First-principles data

rev-vdW-DF2 gives Hf(NH3)CpCl3 adsorbed on Hf/N-terminated HfN(100) (remark: an adsorbate's ring lies on the surface, and has nearly left its metal) a smallest bond length between Hf of the adsorbate and N of the surface of 2.22 Å, a shortest Hf_ads–Hf_surf distance of 3.03 Å, a smallest bond length between C of the adsorbate and Hf of the surface of 2.38 Å, a smallest bond length between Cl of the adsorbate and Hf of the surface of 2.60 Å, a longest carbon-carbon bond length in the adsorbate of 1.49 Å and a Hf–C bond length in the adsorbate of 2.52 Å.